First-principles data

Calculations on a neutral vacancy on the nitrogen sublattice (site 5 of 6) in monoclinic HfTa3N6 in P21/m (40-atom host supercell) with r²SCAN yield a mean density of states in a window of roughly ±0.4 eV centred on EF of 0.206 states/eV per atom.